Simulation summary

polar Pca2_1 Hf$_{0.5}$Zr$_{0.5}$O$_{2}$(111) slab between the (0001) faces of two ruthenium electrodes shorted together, 6 cation planes thick, ordered alloy, hcp Ru strained to fit the film, abrupt single-domain model, polarization counted from cubic fluorite, with Ta in place of the metal of the electrode's first plane at its top interface, polarized toward the top interface, at the interface that the polarization points toward by r2SCAN+rVV10 (remark: not checked against measurements; the film became distorted at an interface) => d$_{int}$ (last cation plane of the film to first plane of the electrode) 2.74 Å, Δz$_{buckling}$ (first electrode layer) 0.55 Å, net charge of the nearer electrode half by Bader partitioning, normalised to interface area 2.10 e/nm², mean Bader charge on the outermost oxygen atoms of the film -1.37 e, z(outermost O) − z(outermost cations) in the film (z pointing outward) 1.28 Å